Calculations on an iron-for-tungsten substitution in WSi2 (I4/mmm, No. 139) with optB86b-vdW on r2SCAN geometries (remark: not checked against measurements; may not be converged with the cell's size) yield a solution energy of Fe relative to bulk Fe and bulk W of 0.96 eV. Calculations on W interstitial in a-Si4O5N2 (charge +1, Fermi level at mid-gap, mean over cells' lowest sites) with r²SCAN (remark: not checked against measurements; a learned potential made the glass) yield a solution energy referenced to bulk W of 4.62 eV and a solution energy relative to an isolated W atom of -3.31 eV. Calculations on a copper-for-nickel substitution in Ni2Al3 (P-3m1, No. 164) with r²SCAN (remark: not checked against measurements) yield a solution energy of Cu relative to bulk Cu and bulk Ni of 0.79 eV. With r²SCAN, we obtain for Ir interstitial in a-TiSi2O6 (charge +1, Fermi level at mid-gap, mean over cells' lowest sites) (remark: not checked against measurements; a learned potential made the glass) a solution energy referenced to bulk Ir of 3.06 eV and a solution energy relative to an isolated Ir atom of -4.04 eV. Calculations on Re on Si's site in Mo3Si (Pm-3n) (rich limits set by the pure elements or spontaneous vacancies, ignoring other compounds) with r²SCAN (remark: not checked against measurements) yield a solution energy of Re under Mo-rich conditions, relative to bulk Re of 0.71 eV and a solution energy of Re under Si-rich conditions, relative to bulk Re of 2.03 eV. With RPBE on r2SCAN geometries, we obtain for a potassium-for-tantalum substitution in Ta4N5 (I4/m, No. 87) (remark: not checked against measurements) a solution energy of K relative to bulk K and bulk Ta of 5.27 eV. Calculations on Mg interstitial in a-Na2Si2O5 (charge 0, mean over cells' lowest sites) with r2SCAN+rVV10 on r2SCAN geometries (remark: not checked against measurements; a learned potential made the glass) yield a solution energy referenced to bulk Mg of -0.32 eV and a solution energy relative to an isolated Mg atom of -2.14 eV. With DD-PBE0 on r2SCAN geometries, we obtain for Ir interstitial in a-MgAl2O4 (charge -1, Fermi level at mid-gap, mean over cells' lowest sites) (remark: not checked against measurements; a learned potential made the glass) a solution energy relative to an isolated Ir atom of -0.76 eV. With RPBE on r2SCAN geometries, we obtain for interstitial Ta in NbN (P-6m2) (remark: not checked against measurements; the whole cell distorts, so it may depend on the cell's size; it pushes an atom of Nb off its site) a solution energy of Ta relative to bulk Ta of 10.44 eV. With r²SCAN, we obtain for C bound to the Ti vacancy in TiSi2 (Cmcm, No. 63) (C next to 3 Si and 2 Ti, including the vacancy's formation, C taken from diamond, removed Ti referred to the pure element) (remark: not checked against measurements) a solution energy E_sol excluding zero-point energy of 4.74 eV. With PBEsol on r2SCAN geometries, we obtain for Rh interstitial in a-TeO2 (charge 0, mean over cells' lowest sites) (remark: not checked against measurements; a learned potential made the glass) a solution energy referenced to bulk Rh of 1.36 eV and a solution energy relative to an isolated Rh atom of -5.31 eV. With PBEsol on r2SCAN geometries, we obtain for W on Au's site in AuAl2 (Fm-3m) (rich limits set by the pure elements or spontaneous vacancies, ignoring other compounds) (remark: not checked against measurements) a solution energy of W under Au-rich conditions, relative to bulk W of 3.69 eV and a solution energy of W under Al-rich conditions, relative to bulk W of 2.34 eV. Calculations on Ga on Si's site in RhSi (Pnma) (rich limits set by the pure elements or spontaneous vacancies, ignoring other compounds) with optB86b-vdW on r2SCAN geometries (remark: not checked against measurements) yield a solution energy of Ga under Rh-rich conditions, relative to bulk Ga of -0.95 eV and a solution energy of Ga under Si-rich conditions, relative to bulk Ga of 0.62 eV. With RPBE on r2SCAN geometries, we obtain for an iridium-for-silicon substitution in Ni3Si (Pm-3m, No. 221) (remark: not checked against measurements) a solution energy of Ir relative to bulk Ir and bulk Si of 2.73 eV. Calculations on an indium-for-scandium substitution in ScAl (Pm-3m, No. 221) (rich limits set by the pure elements or spontaneous vacancies, ignoring other compounds) with RPBE on r2SCAN geometries (remark: not checked against measurements) yield a solution energy of In under Sc-rich conditions, relative to bulk In of 1.30 eV and a solution energy of In under Al-rich conditions, relative to bulk In of 0.44 eV. With PBEsol on r2SCAN geometries, we obtain for a gallium-for-nitrogen substitution in Ti2N (P4_2/mnm, No. 136) (remark: not checked against measurements) a solution energy of Ga relative to bulk Ga and N2 of 6.96 eV.